Calculated properties

crystal, case, theory, remark, ground-state partial charge on Mo from Bader analysis [e], "Q_Bader of Mo (final state, incl. core-hole charge) [e]", range of initial-state Mo 3d5/2 core-level shifts among like atoms (max − min) [eV]
bare Mo(110), "surface Mo atom (bonded to 10 Mo, and to Cl of the adsorbate; level with the adsorbate-free surface's top heavy atom; one of 6 alike) beside reacted Cl2 (split into 2 × Cl (on Mo)), coverage 0.89 per nm²", r²SCAN on r²SCAN+rVV10 geometries, other products may be lower, 0.11, -0.30, 0.06